First-principles data

crystal & symmetry & method & remark & result \\
\hline
hexagonal As1 Li1 Sr1 & P-6m2, #187 & HSE06 hybrid DFT & - & computed band gap E$_g$ 1.2 eV \\
tetragonal Be1 Hg1 S2 & I-42d, #122 & r2SCAN meta-GGA & - & heat of formation -0.7 eV/atom \\
Zn2Si2O3(BO3)2 & P21 & r2SCAN+rVV10 & - & net magnetic moment μ 0.0 μ_B/atom \\
cubic Br6 Cs2 Ir1 Tl1 & Fm-3m, #225 & r2SCAN meta-GGA & - & formation energy with respect to competing phases 7 meV/atom \\
tetragonal Mo1 Nb2 O3 & P4/mmm, #123 & r2SCAN meta-GGA & - & net magnetic moment μ 0.0 μ_B/atom \\
tetragonal F1 Mn1 Sb1 Sr1 & P4/nmm, #129 & r2SCAN meta-GGA & or more & hole effective mass in the heaviest direction 50 m0 \\
trigonal Ca3 Ge3 S4 Te2 & P-3m1, #164 & HSE06 hybrid DFT & - & computed E$_g$^dir 1.29 eV \\
monoclinic As2 Pd1 & C2/c, #15 & r2SCAN meta-GGA & - & heat of formation -0.3 eV/atom \\
Zr2Pt3AgSb3 & Imm2 & HSE06 hybrid DFT & - & computed E$_g$^dir 0.91 eV \\
orthorhombic Cl1 H1 Mg1 S1 & Pmn2$_1$, #31 & r2SCAN meta-GGA & - & heat of formation -1.3 eV/atom \\
cubic Ag1 Al1 Cs2 I6 & Fm-3m, #225 & r2SCAN+rVV10 & - & computed band gap E$_g$ 0.4 eV \\
monoclinic Cl1 Cs3 F4 Pd1 & P2/m, #10 & r2SCAN+rVV10 & - & computed band gap E$_g$ 2.5 eV \\